Computed values

compound	symmetry	system	method	result
K₂Te₃	Pnma, #62	substitutional Ra impurity at the K site, 1-in-16 replacement	PET-MAD-S 1.6 (machine-learned potential)	ΔE_sub -1.23 eV
(101)-oriented Ti₄TaAl₅ surface	P4/mmm, #123	8.3 Å slab	HSE06	calculated band gap 0.00 eV